Computed values

Within HSE06, the molybdenum nitride Mo2N (space group C2/m) is found to have a calculated energy gap of 0.00 eV. In experiments on Mo2N (phase not stated), the band gap is 0 eV (a metal, no gap).
Within HSE06, Bi2GeTeO8 (space group P2/c) is found to have a calculated energy gap of 4.16 eV.
Within PBEsol, the Pt-Sn-Bi compound Pt6SnBi (space group Cmcm) is found to have a calculated energy gap of 0.00 eV.
Within HSE06, the barium aluminum niobium oxide Ba2AlNbO6 (space group Pmc21) is found to have a calculated energy gap of 4.86 eV.
Within r²SCAN+rVV10, Mg2SnGeN4 (space group Pmn21) is found to have a calculated energy gap of 1.93 eV.
Within r²SCAN+rVV10, the barium magnesium oxide Ba2MgO3 (space group C2/c) is found to have a calculated energy gap of 4.06 eV.
Se3O4 (space group P3121) was studied in HSE06, where its calculated energy gap equals 2.28 eV.
Within r2SCAN, HgF2·H2O (space group P21/c) is found to have a calculated energy gap of 2.04 eV.
InPO4 (space group P21/c) was studied in r²SCAN+rVV10, where its calculated energy gap equals 3.55 eV. In experiments on InPO4 (orthorhombic, Cmcm), the band gap is 4.5 eV.
Within r²SCAN+U, the bismuth magnesium nickel oxide Bi2Mg5NiO9 (space group Aem2) is found to have a calculated energy gap of 1.66 eV.
SbSe2 (space group C2/m) was studied in DD-r²SCANH with spin-orbit coupling, where its calculated energy gap equals 1.32 eV.
Within HSE06, GdHf3Ti8O23Cl (space group P1) is found to have a calculated energy gap of 4.56 eV.
Within HSE06, the thulium copper oxide TmCuO2 (space group P63/mmc) (remark: 4f levels left out) is found to have a calculated energy gap of 4.00 eV.
the rhodium bismuth antimonide Rh2BiSb (space group P21/m) was studied in HSE06, where its calculated energy gap equals 0.00 eV.
Bi2O3 (space group Pa-3) was studied in HSE06, where its calculated energy gap equals 3.64 eV. Experiment gives Bi2O3 (α, monoclinic, P21/c) a band gap of 2.85 eV.
the lithium yttrium magnesium nitride Li4YMgN3 (space group C222) was studied in HSE06, where its calculated energy gap equals 3.40 eV.
Within HSE06, YBiAl2O6 (space group R3) is found to have a calculated energy gap of 4.17 eV.
Within HSE06, K2Li2SrNiAs2S2 (space group Pmma) is found to have a calculated energy gap of 1.44 eV.
Within HSE06, LiMg2ZnInO5 (space group P1) is found to have a calculated energy gap of 3.56 eV.
Within HSE06, NaLi10Ca4NbSi4S20 (space group I222) is found to have a calculated energy gap of 2.56 eV.
Within HSE06, the tungsten molybdenum telluride W8Mo5Te26 (space group Ama2) is found to have a calculated energy gap of 1.48 eV.
In3SbO7 (space group P-1) was studied in HSEsol, where its calculated energy gap equals 2.76 eV.
Zn47Cr15Zr2N64 (space group Cm) was studied in HSE06, where its calculated energy gap equals 2.05 eV.
Within HSE06, BaZnSbF (space group P4/nmm) is found to have a calculated energy gap of 0.11 eV.